Calculated properties

With r²SCAN, we obtain for a (11-20)-oriented surface of NaGe10MoTe8Se4 [P3m1] a specific surface energy of 0.31 J/m2.
With r²SCAN, we obtain for a (11-1)-oriented surface of Dy2O2(O2) [C2/m] a specific surface energy of 1.02 J/m2.
Calculations on a (111)-oriented surface of Ti7Ru3Pt6N3 (titanium ruthenium platinum nitride) [Pm-3m] with r²SCAN yield a specific surface energy of 2.49 J/m2.
With r²SCAN, we obtain for a (104)-oriented surface of NdFe2Si2 (neodymium iron silicide) [I4/mmm] a specific surface energy of 1.59 J/m2.